Computed values

crystal & case & functional & remark & P_z(film center)/P_z(bulk) [%] \\
\hline
wurtzite Al0.67Sc0.33N(0001) capacitor with short-circuited Mo(110) electrodes & 8 cation planes thick, ordered alloy with zigzag chains of the rarer cation, at +1% biaxial strain, bcc Mo strained to fit the film, abrupt single-domain model & r2SCAN+rVV10 & not checked against measurements & 103 \\
wurtzite-structured Ga0.67Sc0.33N(0001) thin film with zirconium (0001) top and bottom electrodes shorted together & 8 cation planes across the film, ordered cation sublattice with zigzag chains of the minority species, film's in-plane lattice imposed on hcp Zr, no domain walls & r2SCAN+rVV10 & not checked against measurements; an interface reacted & 103 \\